Calculated properties

Calculations on amorphous (In₂O₃)₀.₅(Al₂O₃)₀.₂₈₃(Ga₂O₃)₀.₁₀₄(SiO₂)₀.₁₁₃ with r2SCAN+rVV10 (remark: a learned potential made the glass) yield a density of 5.486 g/cm³, a Young's modulus of 112 GPa, a mean coordination of the cations of 5.09, a mean bond length of 2.004 Å and a formation energy of -2.31 eV/atom.

With r2SCAN+rVV10, we obtain for amorphous Hf82La10Y8 oxynitride with 32% N (remark: a learned potential made the glass) a density of 9.088 g/cm³, a Young's modulus of 146 GPa, a mean coordination of the cations of 6.08, a mean bond length of 2.193 Å and a formation energy of -3.07 eV/atom.

Calculations on amorphous (SiO₂)₀.₇₈₈(Y₂O₃)₀.₂₁₂ with a learned potential yield a density of 3.287 g/cm³, a number density of 71.15 atoms/nm³ and a mean coordination of the cations of 4.872.

With DFT-r2SCAN, we obtain for amorphous Fe63B14Co13Hf10 (remark: a learned potential made the glass) a density of 8.762 g/cm³, a mean coordination of 12.2, a mean bond length of 2.550 Å and a formation energy of 0.00393 eV/atom.

With DFT-r2SCAN, we obtain for amorphous Co₅₀Fe₃₈Nb₁₂ (at.%) (remark: a learned potential made the glass) a density of 8.399 g/cm³, a mean coordination of 12.7, a mean bond length of 2.597 Å and a formation energy of 0.0806 eV/atom.

Calculations on amorphous Ge₃₈Sb₂₃Se₃₉ (at.%) with r2SCAN+rVV10 (remark: a learned potential made the glass) yield a density of 5.081 g/cm³, a Young's modulus of 30.5 GPa, a mean coordination of 3.05, a mean bond length of 2.558 Å and a formation energy of -0.0603 eV/atom.

Calculations on amorphous Ge₁₄Te₆₂S₂₄ (at.%) with r2SCAN+rVV10 (remark: a learned potential made the glass) yield a density of 4.881 g/cm³, a Young's modulus of 20.2 GPa, a mean coordination of 2.38, a mean bond length of 2.575 Å and a formation energy of -0.0239 eV/atom.

Calculations on amorphous (Ta₂O₅)₀.₄₁₇(SiO₂)₀.₄₈₅(La₂O₃)₀.₀₉₈ with r2SCAN+rVV10 (remark: a learned potential made the glass) yield a density of 5.984 g/cm³, a Young's modulus of 83.6 GPa, a mean coordination of the cations of 5.28, a mean bond length of 1.967 Å and a formation energy of -3.10 eV/atom.

Calculations on amorphous (Ta₂O₅)₀.₃₉₁(HfO₂)₀.₄₃₈(Al₂O₃)₀.₁₇₂ with r2SCAN+rVV10 (remark: a learned potential made the glass) yield a density of 7.487 g/cm³, a Young's modulus of 125 GPa, a mean coordination of the cations of 5.68, a mean bond length of 1.990 Å and a formation energy of -3.25 eV/atom.

With r2SCAN+rVV10, we obtain for amorphous (SnO₂)₀.₇₄₇(Al₂O₃)₀.₁₄₉(MgO)₀.₁₀₃ (remark: a learned potential made the glass) a density of 5.751 g/cm³, a Young's modulus of 145 GPa, a mean coordination of the cations of 5.56, a mean bond length of 2.013 Å and a formation energy of -2.17 eV/atom.

With r2SCAN+rVV10, we obtain for amorphous Ta80Hf14Al6 oxide (remark: a learned potential made the glass) a density of 7.383 g/cm³, a Young's modulus of 90.1 GPa, a mean coordination of the cations of 5.57, a mean bond length of 1.965 Å and a formation energy of -3.11 eV/atom.

Calculations on amorphous Zr12Te88 oxide with r2SCAN+rVV10 (remark: a learned potential made the glass) yield a density of 5.491 g/cm³, a Young's modulus of 49.7 GPa, a mean coordination of the cations of 4.34, a mean bond length of 1.996 Å and a formation energy of -1.41 eV/atom.

With r2SCAN+rVV10, we obtain for amorphous Si90Al10 oxynitride with 33% N (remark: a learned potential made the glass) a density of 2.699 g/cm³, a Young's modulus of 132 GPa, a mean coordination of the cations of 4.01, a mean bond length of 1.686 Å and a formation energy of -2.25 eV/atom.

With r2SCAN+rVV10, we obtain for amorphous (SiO₂)₀.₇₅(B₂O₃)₀.₂₅ (remark: a learned potential made the glass) a density of 2.104 g/cm³, a Young's modulus of 44.2 GPa, a mean coordination of the cations of 3.60, a mean bond length of 1.536 Å and a formation energy of -2.80 eV/atom.

Calculations on amorphous Sb23Se57S20 with r2SCAN+rVV10 (remark: a learned potential made the glass) yield a density of 4.477 g/cm³, a Young's modulus of 16.0 GPa, a mean bond length of 2.492 Å and a formation energy of -0.0467 eV/atom.

Calculations on amorphous Fe₅₇W₁₃Co₁₀B₂₀ (at.%) with DFT-r2SCAN (remark: a learned potential made the glass) yield a density of 9.594 g/cm³, a mean coordination of 12.2, a mean bond length of 2.508 Å and a formation energy of 0.0919 eV/atom.

With DFT-r2SCAN, we obtain for amorphous Co₄₅Fe₃₅Al₁₀B₁₀ (at.%) (remark: a learned potential made the glass) a density of 7.497 g/cm³, a mean coordination of 12.3, a mean bond length of 2.505 Å and a formation energy of -0.0172 eV/atom.

Calculations on amorphous La41Zr27Si23Y9 oxynitride with 26% N with r2SCAN+rVV10 (remark: a learned potential made the glass) yield a density of 5.315 g/cm³, a Young's modulus of 92.6 GPa, a mean coordination of the cations of 5.78, a mean bond length of 2.266 Å and a formation energy of -3.02 eV/atom.

With r2SCAN+rVV10, we obtain for amorphous (Ga₂O₃)₀.₂₁₃(In₂O₃)₀.₂₀₆(SnO₂)₀.₄₁₁(ZnO)₀.₁₇ (remark: a learned potential made the glass) a density of 6.332 g/cm³, a Young's modulus of 113 GPa, a mean coordination of the cations of 5.31, a mean bond length of 2.043 Å and a formation energy of -1.82 eV/atom.

Calculations on amorphous Si₀.₆₆Al₀.₃₄O₀.₅N₀.₈₉ with r2SCAN+rVV10 (remark: a learned potential made the glass) yield a density of 2.965 g/cm³, a Young's modulus of 197 GPa, a mean coordination of the cations of 4.08, a mean bond length of 1.762 Å and a formation energy of -1.76 eV/atom.

With r2SCAN+rVV10, we obtain for amorphous Ti48Bi29Ga17Ta6 oxide (remark: a learned potential made the glass) a density of 6.032 g/cm³, a Young's modulus of 89.4 GPa, a mean coordination of the cations of 5.46, a mean bond length of 2.058 Å and a formation energy of -2.59 eV/atom.

With r2SCAN+rVV10, we obtain for amorphous Ge₂₉Sb₄₁Te₃₀ (at.%) (remark: a learned potential made the glass) a density of 5.864 g/cm³, a Young's modulus of 34.8 GPa, a mean coordination of 3.10, a mean bond length of 2.757 Å and a formation energy of 0.0926 eV/atom.

With r2SCAN+rVV10, we obtain for amorphous (ZrO₂)₀.₇₈₈(Sc₂O₃)₀.₂₁₂ (remark: a learned potential made the glass) a density of 5.012 g/cm³, a Young's modulus of 142 GPa, a mean coordination of the cations of 6.35, a mean bond length of 2.126 Å and a formation energy of -3.71 eV/atom.

Calculations on amorphous (Nb₂O₅)₀.₄₇₄(La₂O₃)₀.₂₈₁(SiO₂)₀.₂₄₆ with r2SCAN+rVV10 (remark: a learned potential made the glass) yield a density of 4.952 g/cm³, a Young's modulus of 69.4 GPa, a mean coordination of the cations of 5.98, a mean bond length of 2.159 Å and a formation energy of -3.19 eV/atom.